DFT results

In2UBr4Cl2 [C2/m] by r²SCAN+U => electrons per atom (filled shells, In 5s) 1.9, band centre from the valence band top (filled shells, In 5s) -2.12 eV, electrons per atom (filled shells, In 5p) 0.7, electrons per atom (filled shells, U 6d) 2.2, electrons per atom (filled shells, U 5f) 2.8, band centre from the valence band top (filled shells, U 5f) -0.78 eV
Ba8RhCuAu2 [P2/m] by r²SCAN => electrons per atom (filled shells, Ba 5p) 6.0, band centre from the Fermi level (filled shells, Ba 5p) -14.44 eV, electrons per atom (filled shells, Rh 4d) 9.1, band centre from the Fermi level (filled shells, Rh 4d) -1.88 eV, electrons per atom (filled shells, Cu 3d) 9.9, band centre from the Fermi level (filled shells, Cu 3d) -3.02 eV
Y6ZnSb2 [P-62m] by r²SCAN+rVV10 => electrons per atom (filled shells, Y 4d) 2.2, band centre from the Fermi level (filled shells, Y 4d) -1.73 eV, electrons per atom (filled shells, Zn 3d) 9.9, band centre from the Fermi level (filled shells, Zn 3d) -7.03 eV, electrons per atom (filled shells, Sb 5s) 1.5, band centre from the Fermi level (filled shells, Sb 5s) -9.98 eV
Ta6MnFe [I4/mmm] by r²SCAN => electrons per atom (filled shells, Ta 5d) 4.0, band centre from the Fermi level (filled shells, Ta 5d) -2.18 eV, electrons per atom (filled shells, Mn 3d) 5.9, band centre from the Fermi level (filled shells, Mn 3d) -1.66 eV, electrons per atom (filled shells, Fe 3d) 6.8, band centre from the Fermi level (filled shells, Fe 3d) -2.07 eV
Pr2USe5 [Pnma] by r²SCAN+rVV10 => electrons per atom (filled shells, Pr 5d) 1.8, electrons per atom (filled shells, U 6d) 2.4, electrons per atom (filled shells, U 5f) 2.9, band centre from the valence band top (filled shells, U 5f) -0.92 eV, electrons per atom (filled shells, Se 4p) 4.5, band centre from the valence band top (filled shells, Se 4p) -2.87 eV
Rb4AuH3 [Pmmm] by r²SCAN+rVV10 => electrons per atom (filled shells, Rb 4p) 6.0, band centre from the valence band top (filled shells, Rb 4p) -10.66 eV, electrons per atom (filled shells, Au 5d) 10, band centre from the valence band top (filled shells, Au 5d) -2.25 eV, electrons per atom (filled shells, H 1s) 1.6, band centre from the valence band top (filled shells, H 1s) -0.48 eV
NaLaI4 [P2/m] by r²SCAN+rVV10 => electrons per atom (filled shells, La 5d) 1.7, electrons per atom (filled shells, La 4f) 0.2, band centre from the valence band top (filled shells, La 4f) -0.83 eV, electrons per atom (filled shells, I 5p) 5.4, band centre from the valence band top (filled shells, I 5p) -1.22 eV
Ho2AlSi2 [Immm] by r²SCAN => electrons per atom (filled shells, Ho 5d) 2.3, band centre from the Fermi level (filled shells, Ho 5d) -2.09 eV, electrons per atom (filled shells, Al 3p) 2.2, band centre from the Fermi level (filled shells, Al 3p) -3.41 eV, electrons per atom (filled shells, Si 3p) 3.0, band centre from the Fermi level (filled shells, Si 3p) -3.03 eV